| formula | system | functional | remark | result |
|---|---|---|---|---|
| hydroxyl-covered anatase TiO2(001) with a terminal OH density of 4.7 × 10¹⁴ cm⁻² | surface Ti atom (bonded to 4 O, and to O of the adsorbate; 1.5 Å below the adsorbate-free surface's top heavy atom) beside the adsorbed product of the step OH* + tBuOH → OtBu* + H2O, adsorbed at a surface density of 0.78 × 10¹⁴ per cm² | PBEsol ΔSCF on r2SCAN+rVV10 geometries | the real surface's full reconstruction is left out; the product may have lower forms; less sure for a transition metal in a compound | XPS chemical shift of Ti 2p3/2 from the substrate component -0.31 eV |
| fluorinated monoclinic HfO2(-111), with 18.3 F per nm² | Ti atom (bonded to 4 Cl, and to 2 F of the surface) of intact adsorbed TiCl4, coverage 0.76 per nm² | PBEsol ΔSCF on r2SCAN+rVV10 geometries | not checked against measurements; the surface is metastable, as it has a lower form; partly dissociated, with a bond stretched by over 18%; a bond of the surface opens; less sure for a transition metal in a compound | Ti 2p3/2 chemical shift referenced to the titanium atom bonded to 4 Cl in the free TiCl4 molecule -0.21 eV |
| (111)-oriented TiN with one NH on every N site of the next growth layer | Ti atom (in F3Ti; bonded to 3 F, and to N of the surface) of the adsorbed product of the step N-H* + TiF4 → N-TiF3* + HF, adsorbed at a surface density of 1.08 × 10¹⁴ per cm² | PBEsol ΔSCF on r2SCAN+rVV10 geometries | not checked against measurements; an idealized termination; the product may have lower forms; less sure for a transition metal in a compound | XPS chemical shift of Ti 2p3/2 vs. Ti bonded to 4 F in TiF4(g) (adsorbate-free surface work function added) -8.18 eV |